formula & space group & system & method & remark & result \\
\hline
Sr3CaHf4O12 (strontium calcium hafnium oxide) & Pm, no. 6 & Nb atom occupying a Hf lattice site, site 2c at 0.49 0.25 0.97 & r2SCAN with HSE06 band edges & further charges may be stable & unpaired electrons (charge +1) 0.00; unpaired electrons (charge 0) 1; unpaired electrons (charge -1) 2; unpaired electrons (charge -2) 3 \\
ordered Ga0.75Al0.25P & I-42m, no. 121 & P-on-Ga antisite, site 2a at 0 0 0, in the growth that favours it most & r2SCAN with HSE06 band edges & - & formation energy with Fermi level in mid gap 1.82 eV \\